First-principles data

crystal; symmetry; system; theory; remark; result
cubic intermetallic ScMgIr2; Fm-3m, No. 225; (1 1 1) surface plane; DFT (r2SCAN); -; specific surface energy 2.26 J/m2
CaEr3Co7Si7; P4/nmm; -; r2SCAN, with faces that a learned potential relaxed and DFT didn't; -; formation energy of a 5 nm nanoparticle from MLIP-relaxed slabs (no DFT relaxation) -0.543 eV atom⁻¹
tetragonal Li2Zn2GaAlAs4; I-42m, No. 121; (1 1 0) surface plane; DFT (r2SCAN); -; specific surface energy 0.63 J/m2
Sc2ZrTlP2S2; P63/mmc; -; DFT (r2SCAN); -; "modulus of rigidity (G) 45 GPa; elastic modulus (E) 114 GPa"
rhombohedral SnBiSb2 (tin bismuth antimonide); R3m, No. 160; -; r2SCAN+rVV10; -; "volumetric mass density 7.59 g cm⁻³; decomposition energy ΔEd (compound minus competing phases) 50 meV per atom; E_coh per atom 2.87 eV atom⁻¹; N(EF) 0.45 per eV per atom"
Sc2WAl3; P4332; (211) surface; DFT (r2SCAN); -; specific surface energy 1.67 J/m2
Na2CaHfTe4; P2/m; -; DFT (r2SCAN); -; computed bandgap energy 0.57 eV
orthorhombic UBC; Cmcm, No. 63; -; DFT (r2SCAN); -; "volumetric mass density 11.88 g cm⁻³; decomposition energy ΔEd (compound minus competing phases) -40 meV per atom; E_coh per atom 6.94 eV atom⁻¹; N(EF) 0.54 per eV per atom"
orthorhombic Ti3Ru6AlSi2 (titanium ruthenium aluminum silicide); Fddd, No. 70; (1 1 1) surface plane; DFT (r2SCAN); -; specific surface energy 2.97 J/m2
trigonal BaCa7Mn15BeP16; P3m1, No. 156; -; hybrid DFT (HSE06); -; "volumetric mass density 3.54 g cm⁻³; decomposition energy ΔEd (compound minus competing phases) 24 meV per atom"
orthorhombic B2AsP; Pmc21, No. 26; -; hybrid DFT (HSE06); -; "computed minimum direct band gap 1.76 eV; computed Eg^SOC 1.47 eV"
triclinic Zn2FeRu(P2O7)2; P-1, No. 2; (1 -1 0) surface plane; the study of a molecule's splitting in DFT (r2SCAN, on a path from the gas that only a learned potential relaxed); on (1−10); r2SCAN activation energy for H2 dissociation from the gas phase 0 eV